First-principles data

4H-SiC [P63mc, #186], Au incorporated on the Si sublattice (Au_Si), 4H polytype, charge 0, spin 3/2, on the hexagonal site of Si, about C3v symmetry, nucleus: Si with 4 C at 1.85 to 1.89 Å, 3.11 Å from the atom with the most spin, mean of 6 alike by DFT-HSE06 (remark: the isotropic part lacks core polarization) -> ²⁹Si HFC Axx (principal value of smallest magnitude) 3.34 MHz, middle principal silicon-29 HFC value by magnitude 4.21 MHz, largest-magnitude principal value of the ²⁹Si hyperfine tensor 4.26 MHz
beta-Si3N4, Tc incorporated on the Si sublattice (Tc_Si), charge +1, spin 1, about Cs symmetry, nucleus: Si with 4 N at 1.72 to 1.75 Å, 3.09 Å from the atom with the most spin, mean of 2 alike by DFT-HSE06 (remark: the isotropic part lacks core polarization) -> ²⁹Si HFC Axx (principal value of smallest magnitude) -7.51 MHz, middle principal silicon-29 HFC value by magnitude -7.55 MHz, largest-magnitude principal value of the ²⁹Si hyperfine tensor -10.1 MHz
alpha-quartz SiO2 [P3221, #154], interstitial Cu atom complexed with Ga incorporated on the Si sublattice (Cu_i–Ga_Si), charge -1, spin 1/2, about C1 symmetry, nucleus: Si with 4 O at 1.64 to 1.72 Å and 1 Cu at 2.34 Å, 2.34 Å from the atom with the most spin by DFT-HSE06 (remark: this charge is never the stable one; the isotropic part lacks core polarization) -> ²⁹Si HFC Axx (principal value of smallest magnitude) -278 MHz, middle principal silicon-29 HFC value by magnitude -281 MHz, largest-magnitude principal value of the ²⁹Si hyperfine tensor -342 MHz
HfSiO4 [I41/amd], Co on Hf's site, charge -1, spin 2, about C2v symmetry, nucleus: Si with 4 O at 1.63 to 1.64 Å, 3.61 Å from the atom with the most spin, mean of 2 alike by DFT-HSE06 (remark: the isotropic part lacks core polarization) -> ²⁹Si HFC Axx (principal value of smallest magnitude) -2.56 MHz, middle principal silicon-29 HFC value by magnitude -2.58 MHz, largest-magnitude principal value of the ²⁹Si hyperfine tensor -4.95 MHz